Calculated properties

Si/Ti-terminated Ti₅Si₃(0001) with one Si atom 2.6 Å below the surface replaced by I | rev-vdW-DF2 (remark: this method missed its lab check on pure metals; reference state: run without spin, though it may be magnetic) | segregation energy relative to the equivalent site 5.1 Å below the surface (negative if this site is favored): -0.07 eV
SiO₂ (amorphous, 4.1 surface F per nm²), surface O atom (bonded to Si, and to O of the adsorbate; 2.0 Å below the adsorbate-free surface's top heavy atom) beside adsorbed atomic O, coverage 0.69 × 10¹⁴ cm⁻² | r2SCAN ΔSCF on r2SCAN+rVV10 geometries (remark: its lab check passed, but had no case like this; one small patch, and a learned potential made the glass; the surface is metastable, as it has a lower form; a bond of the surface opens; less sure, as electrons probably drifted into a level that the hole pulls down) | E_B(O 1s) (adsorbate-free surface E_vac = 0, calibrated to one experimental line): 539.61 eV | O 1s chemical shift referenced to the substrate's own O 1s line: 0.81 eV | final-state term of ΔE_B(O 1s) relative to the substrate peak: -0.30 eV
HfSiO4 in I41/amd, Ti on Hf's site next to a vacancy of Si, charge -3, spin 1/2, about Cs symmetry, nucleus: Si with 4 O at 1.62 to 1.63 Å, 3.72 Å from the atom with the most spin | r2SCAN on HSE06 geometries | N↑ − N↓ in the atom's Voronoi cell: 0.011 electrons
GaN(0001)–Al₂SiO₅ interface structure, Ga dangling bond (backed by three N) with added Cl (charge +2; at the interface at the Ga face (0001) of GaN; nearest its centre are Cl at 1.2 Å, Ga at 1.2 Å and O at 2.1 Å) in a stack | PBEsol on HSE06 geometries (remark: atoms' shifts narrowly missed their lab check; one small model of the interface; includes a wider rearrangement of the stack; atoms move off their sites) | Ga 2p ΔBE due to the defect (initial state, single atom, r = 3.3 Å from the defect centre): 0.42 eV | O 1s ΔBE due to the defect (initial state, single atom, r = 3.3 Å from the defect centre): 0.64 eV | Al 2p ΔBE due to the defect (initial state, single atom, r = 3.4 Å from the defect centre): 0.44 eV | O 1s ΔBE due to the defect (initial state, single atom, r = 3.7 Å from the defect centre): 0.74 eV | O 1s ΔBE due to the defect (initial state, single atom, r = 3.8 Å from the defect centre): 1.56 eV | Al 2p ΔBE due to the defect (initial state, single atom, r = 3.9 Å from the defect centre): 1.51 eV
surface-fluorinated (1̄11)-oriented monoclinic HfO₂ (fluorine areal density 18.3 nm⁻²), F atom (bonded to H, and to Hf of the surface; donating an H bond to F) of intact adsorbed HF, coverage 0.76 × 10¹⁴ cm⁻² | r2SCAN ΔSCF on r2SCAN+rVV10 geometries (remark: not checked against measurements; the surface is metastable, as it has a lower form; a bond of the surface opens) | F 1s binding energy shift relative to F bonded to H in gas-phase HF: -0.62 eV | initial-state contribution to the fluorine 1s chemical shift from fluorine bonded to hydrogen in HF vapour: 2.09 eV | screening contribution to the F 1s binding energy shift with respect to F bound to H in gaseous HF: -2.71 eV
(0001)-oriented wurtzite-phase ZnO, surface-hydroxylated to 5.6 bridging OH groups/nm², O atom (in C4H10AlO; bonded to C and Al, and to Zn of the surface) of the adsorbed product of the step O-H* + AlMe2(OiPr) → O-AlMe(OiPr)* + CH4, coverage 0.92 × 10¹⁴ cm⁻² | r2SCAN ΔSCF on r2SCAN+rVV10 geometries (remark: its lab check passed, but had no case like this; the slab has an unscreened polarization field; the slab's own field lowers the top's lines by roughly 0.2 eV against the substrate's; the product may have lower forms) | E_B(O 1s) (adsorbate-free surface E_vac = 0, calibrated to one experimental line): 534.77 eV | O 1s chemical shift referenced to the substrate's own O 1s line: 1.49 eV | initial-state O 1s chemical shift referenced to the substrate signal: 0.52 eV
hexagonal La2O3 in P-3m1, Mn on La's site, charge +1, spin 3/2, about Cs symmetry, nucleus: La with 7 O at 2.32 to 2.71 Å, 3.36 Å from the atom with the most spin, mean of 3 alike | r2SCAN on HSE06 geometries (remark: this charge is never the stable one) | N↑ − N↓ in the atom's Voronoi cell: 0.005 electrons
CO-precovered Ru(0001) (9.8 CO per nm²) with adsorbed HCHO, in-plane cell area 1.02 nm² | RPBE//rev-vdW-DF2 (remark: the same calculation in rev-vdW-DF2 missed its lab check on clean surfaces) | ΔE_ads (negative for stable adsorption): -0.10 eV | change in adsorption energy relative to the clean surface (positive = weaker binding): 0.48 eV
transition state for diffusion of B into the Si-terminated MnP-type RhSi(011) surface, b < a < c, 1.3×10¹⁴ B atoms/cm², between the most stable surface site and the most stable subsurface site ≤ 2.15 Å deep | rev-vdW-DF2 | z(B) − z(top atoms of clean surface): -1.57 angstrom | B–Rh NN distance: 1.98 angstrom | B–Si NN distance: 2.10 angstrom | Bader charge on B: -0.28 e
MoP in No. 187, vacancy-mediated iron diffusion, Mo-site substitutional–vacancy pair, vacancy also on the Mo site | RPBE on r2SCAN geometries (remark: not checked against measurements; activation energies built on it missed their lab check) | migration barrier within the (001) plane: 3.65 eV | upper bound on the barrier to 3D long-range migration, E_m: 4.96 eV | E_saddle,max (solute hops) − E_min (solute–vacancy pair): 1.61 eV
cubic Y2O3 in Ia-3, Hf on Y's site next to interstitial O, charge 0, spin 1/2, on the Y site with 6 O at a mean 2.28 Å, about C1 symmetry, nucleus: O with 4 Y at 2.23 to 2.32 Å, 2.82 Å from the atom with the most spin | DD-PBE0 on HSE06 geometries (remark: this charge is never the stable one) | isotropic hyperfine interaction with the oxygen-17 nucleus: -5.36 MHz | ¹⁷O dipolar hyperfine coupling T (A∥ = a_iso + 2T): -4.34 MHz | ¹⁷O quadrupolar coupling constant C_Q: -0.74 MHz | N↑ − N↓ in the atom's Voronoi cell: 0.024 electrons
hydrogen loss from adsorbed CH₃CH₂OH (CH₃CH₂OH* → CH₃CH₂O* + H*) on the Rh(111) slab carrying 1.9 preadsorbed C5H4Me groups per nm², in-plane cell area 1.57 nm² | harmonic transition-state theory on r2SCAN+rVV10//rev-vdW-DF2 (remark: the same calculation in rev-vdW-DF2 missed its lab check on clean surfaces' barriers; any barrier to entering the layer is left out; the slab's lower magnetic state isn't used) | log10 of the reactive sticking coefficient at 300 °C, neglecting site blocking by the layer: -1.3
diamond-cubic Ge, single vacancy next to an interstitial fluorine atom (V_Ge–Fᵢ), at the measured lattice, charge 0, spin 1/2, about Cs symmetry, nucleus: Ge with 4 Ge at 2.43 to 2.45 Å, 2.43 Å from the atom with the most spin | r2SCAN on HSE06 geometries (remark: sensitive to the k-mesh) | N↑ − N↓ in the atom's Voronoi cell: 0.051 electrons
rhombohedral LaAlO3 in R-3c, Hf on Al's site next to interstitial H, in its lowest form at each charge | DD-r2SCAN (remark: rough, as the host's stress is far from linear; not checked against measurements) | V_rel (q = 0): 20.3 Å^3 | formation energy sensitivity to equibiaxial tensile strain in the (001) plane for the defect with charge 0, ∂E_form/∂ε: -442 meV/% | strain sensitivity of the defect formation energy under [100] uniaxial tensile stress, signed minimum over orientations (q = 0): -261 meV/% | strain derivative of the defect formation energy for uniaxial stress along [100] (tensile strain positive), charge state 0, maximum over defect orientations: -14 meV/%
Sb on a Si site at the Si-terminated NiSi₂(111)/Ti-terminated TiN(111) coincidence interface, 0.88 nm² of interface per solute atom, surface cell ratio 7:12, relative rotation 10.9°, residual TiN strain -2.8% / -2.8% | PBEsol (remark: the same calculation in r2SCAN missed its lab check; an idealized interface, with no sites tried inside the TiN; the conductor would break within itself first) | change in Griffith work of interfacial separation per solute atom (Rice-Wang, negative if embrittling), solute on the TiN fracture surface: -1.95 eV
AlNi in No. 221, F atom adsorption on the (110) surface, F adsorbed at the step and coordinated to 1 Al in the edge row, on unreconstructed stepped (5 4 1̄) with 10.5 Å terraces and steps parallel to [11̄1], one F every 9.9 Å along the step | PBEsol (remark: not checked against measurements; on a coarse k-mesh; may be a saddle) | site energy referenced to the most favourable position at the step: 0.20 eV
pristine GaN(101̄0), ordered monolayer of the alcohol C8H18O (R-OH → RO* + H*, R = octyl, H* on a surface anion) | r2SCAN+rVV10 on rev-vdW-DF2 geometries (remark: not checked against measurements; a small difference, which magnifies errors) | reaction energy per additional molecule as coverage goes from 2.43 to 3.04 nm⁻² (negative if favourable): -3.5 eV | reaction energy per additional molecule as coverage goes from 3.04 to 4.06 nm⁻² (negative if favourable): -3.2 eV
CuCl(110), ligand transfer Cl* + Zn(C2H5)2 → C2H5* + ZnCl(C2H5), which hands C2H5 to a top Cu atom (originally bonded to 3 Cl), surface area of 1.60 nm² per cell | r2SCAN+rVV10 (remark: not checked against measurements; other bonds change too; the product has a lower form; the whole slab distorted, so it may not be the real surface) | reaction energy from the separated reactants to the separated products: 0.72 eV | product desorption energy: 1.13 eV
c-Si, platinum on a lattice site next to sulfur on a lattice site (Pt_Si–S_Si), q = 0, S = 1, approx. C3v | PBEsol on HSE06 geometries (remark: the ground state is unsure; a mean over unlike nuclei or directions; not a gapped ground state in this method; sensitive to the k-mesh) | total spin population on the Pt atoms: 0.23 electrons | total spin population on the S atoms: 0.05 electrons | total spin population on the Si atoms: 1.72 electrons
interstitial H near the interface of HfO2 on GaN(0001), 0.1 Å into the GaN from interface 2, the N face, (000-1), of GaN against HfO2, bonded to 1 N at charge +1, bonded to 3 Hf at charge -1 | HSE06 (remark: one site in one model) | net spin magnetic moment in charge state -1: 0.00 μB | length of the shortest bond formed by the H atom, with Hf, charge state -1: 1.912 angstrom | intrinsic atomic orbital (IAO) partial charge of H in charge state -1: -0.19 e
bare InP(110), surface P atom (bonded to 3 In, and to Si of the adsorbate; 0.4 Å below the adsorbate-free surface's top heavy atom) beside reacted SiCl4 (split into Cl3Si (on P) and Cl (on In)), coverage 0.68 per nm² | r2SCAN+rVV10 (remark: other products may be lower) | shortest P–In bond length: 2.57 angstrom | longest P-In bond distance: 2.68 angstrom | surface–adsorbate P–Si bond length: 2.20 angstrom
Sc(Me-amd)3 adsorbed on Al/Sc-terminated Al3Sc(111) precovered with 2.0 Me-amd per nm², 2.03 nm² cell, Me-amd: N,N'-dimethylacetamidinate | rev-vdW-DF2 | d_max(Sc-N) within the adsorbate: 2.22 angstrom | d_max(C-N) within the adsorbate: 1.45 angstrom | d_max(Sc-C) within the adsorbate: 2.63 angstrom | adsorbate C–C bond length: 1.51 angstrom
Si₀.₅Ge₀.₅(100)-(2×1):Cl surface with one Cl bonded to each dimer atom, one impact of a neutral 50 eV Ar atom, incident at 55° from the normal, on a line that passes 1.64 Å from Cl 2.0 Å above the top and 1.44 Å from Cl 1.9 Å above the top, slab at 0 K | PBEsol on r2SCAN geometries (remark: not checked against measurements; a longer run might end differently; one trajectory, not a mean) | net energy change of the relaxed slab plus any departed species at rest, relative to the pristine slab and the free projectile: 1.87 eV
SiBrN(CH₃)₂* → SiN(CH₃)₂* + Br* on the Si-terminated Mo₅Si₃(110) surface | RPBE//rev-vdW-DF2 (remark: not checked against measurements) | ΔE_rxn (species adsorbed separately): -0.72 eV
CH3 adsorbed on Co/Si-terminated CoSi(100) precovered with 3.4 CO per nm², 1.17 nm² cell | r2SCAN+rVV10//rev-vdW-DF2 (remark: the same calculation in rev-vdW-DF2 missed its lab check on clean surfaces; the slab's lower magnetic state isn't used) | ΔE_ads (negative for stable adsorption): -2.45 eV | change in adsorption energy relative to the clean surface (positive = weaker binding): -0.18 eV
4-atom Nb cluster on the bare AlN(101̄0) surface, most stable isomer lying flat on the surface | r2SCAN+rVV10 (remark: the flat form isn't level) | shortest intracluster Nb–Nb distance: 2.42 angstrom | closest contact with a surface N atom: 2.06 angstrom | Q_Bader of the cluster: 1.14 e | Σm_Hirshfeld over the cluster atoms (spin only): 1.8 μB | metal–support adhesion energy of the whole cluster, with the free cluster held in its adsorbed shape (positive if bound): 11.84 eV
substitutional Ti at the Mo site 0.1 Å below the Mo/Si-terminated (110) surface of tetragonal MoSi₂ | rev-vdW-DF2 (remark: this method missed its lab check on pure metals) | reaction energy ΔE for host + Ti(s) → Ti-substituted host + Mo(s): -0.48 eV | segregation energy relative to the equivalent site 4.6 Å below the surface (negative if this site is favored): -0.74 eV
bare monoclinic ZrO2(-111), C atom (in C3H5O2; bonded to 3 H and C) of reacted EtCOOH (split into C3H5O2 (on Zr) and H (on O)), coverage 0.75 per nm² | r2SCAN ΔSCF on r2SCAN+rVV10 geometries (remark: its lab check passed, but had no case like this; other products may be lower) | E_B(C 1s) (adsorbate-free surface E_vac = 0, calibrated to one experimental line): 290.08 eV
La₂Si₂O₇ in the amorphous state, reaction La-O + NH3 → La-NH2 + H-O of one molecule with one La-O bond, one 2.68-Å bond chosen as typical, the La under attack bonded to 7 O, the departing O to 1 Si and 3 La at 88°, 102° and 105° to that bond, in the reacted structure | r2SCAN+rVV10 (remark: a learned potential made the glass; other bonds change too) | Bader charge on La at the site of attack: 2.19 e | Bader charge on the leaving O atom: -1.52 e | QTAIM charge of the molecule's N atom: -1.39 e | net Bader charge on the transferring H: 0.67 e
bare W(110) surface, C atom (bonded to H and 2 C, and to 2 W of the surface) of intact adsorbed Mo(C6H6)2, coverage 0.88 × 10¹⁴ cm⁻² | r2SCAN+rVV10 (remark: partly dissociated, with a bond stretched by over 18%) | interatomic distance between bonded C and H atoms: 1.10 angstrom | shortest C–C bond length: 1.47 angstrom | longest C-C bond distance: 1.49 angstrom | shortest C–W bond length to the surface: 2.44 angstrom | longest adsorbate–surface C–W bond: 2.45 angstrom | height h above the top non-H atom of the adsorbate-free slab: 2.0 angstrom
short-circuited ZrN(111)/Pca2_1-ZrO₂(001)/ZrN(111) heterostructure with each electrode terminated by its Zr plane, thickness: 8 cation planes, electrodes: ZrN (B1) strained to the film, model: abrupt single-domain, P reference: cubic fluorite | HSE06 band edges on the r2SCAN+rVV10 line-up (remark: this method missed its lab check; the electrode is strained by up to 6.2%; a band edge is near the Fermi level in r2SCAN+rVV10, so carriers may spill into the film; electrons in the film probably pin an interface's barrier) | conduction-band offset from the electrode Fermi level (P toward the interface): 0.57 eV
gas-phase addition Mo((CH3)3CN)2Cl2 + Si2H6 → Mo(SiH3NC(CH3)3)((CH3)3CN)(SiH3)Cl2 | ωB97M-V//ωB97X-D3(BJ) (remark: not checked against measurements) | ΔH_rxn at 298 K: -68.2 kJ/mol | Gibbs free energy change for the reaction at 100 °C and 1 bar: 1.1 kJ/mol | Gibbs free energy change for the reaction at 200 °C and 1 bar: 19.7 kJ/mol | Gibbs free energy change for the reaction at 300 °C and 1 bar: 38.1 kJ/mol | Gibbs free energy change for the reaction at 400 °C and 1 bar: 56.3 kJ/mol